DFT results

According to DFT (LDA), GeHf₄N₈Si in C2/m (remark: doubtful: it includes the strain energy of another functional's geometry) has an E_mix (ref. Ge₅SiN₈ and Hf₅SiN₈, both R3̄m) of 81.58 meV atom⁻¹.